{"formula": "CaTi2IrO8", "sg": "Cmmm", "case": "193Ir Mössbauer parameters", "xc": "DFT-r2SCAN", "electric quadrupole splitting at the iridium nucleus [mm/s]": -1.86, "Vzz(Ir) [×10²¹ V/m²]": -11.4, "quadrupole asymmetry parameter for iridium": 0.57}